Computed values

monoclinic Ti2Nb2CN3 (C2/m), O_N defect (next to 3 Nb and 3 Ti), 16.7% O
functional: r2SCAN+SOC
average DOS within approximately ±0.4 eV of the Fermi level: 0.346 states/eV per atom

trigonal Ba3FeSn2O9 (P-3m1), Sr_Ba defect (site 2 of 2), 1 in 9
functional: DFT (PBEsol)
average DOS within approximately ±0.4 eV of the Fermi level: 0.162 states/eV per atom
near-E_F spin polarization: 10.77 %
net magnetic moment of the simulation cell (spin only): 12 μB
largest local spin magnetic moment μ_spin: 3.101 μB